Ga$_{5}$Mn$_{6}$ [P6$_{3}$/mmc], neutral interstitial hydrogen (H$_{i}$), 44-atom simulation cell
functional: r²SCAN
largest shift of a host atom: 0.202 Å

Mo$_{3}$TiTe$_{8}$ [Pmm2], neutral interstitial fluorine (F$_{i}$), 24-atom simulation cell
functional: r2SCAN+rVV10
largest shift of a host atom: 0.598 Å

Fe9Co2Pt [P4/mmm], neutral Pt-on-Fe antisite (next to 4 Co and 10 Fe), 24-atom cell
functional: r²SCAN
largest shift of a host atom: 0.058 Å

RuTaBa$_{2}$O$_{6}$ [P4/mmm], neutral interstitial hydrogen (H$_{i}$), 30-atom simulation cell
functional: r²SCAN
largest shift of a host atom: 0.182 Å

W2IrPt [P4/mmm], neutral B interstitial, 36-atom cell
functional: r²SCAN
largest shift of a host atom: 0.155 Å

wurtzite ZnS, neutral interstitial copper (Cu$_{i}$), 36-atom simulation cell
functional: r²SCAN
largest shift of a host atom: 0.096 Å

Zn$_{2}$MgS$_{3}$ [Cmc2$_{1}$], neutral interstitial oxygen (O$_{i}$), 48-atom simulation cell
functional: r²SCAN
largest shift of a host atom: 0.556 Å

GaIn$_{6}$PAs$_{6}$ [R3m], neutral interstitial oxygen (O$_{i}$), 42-atom simulation cell
functional: r²SCAN
largest shift of a host atom: 0.460 Å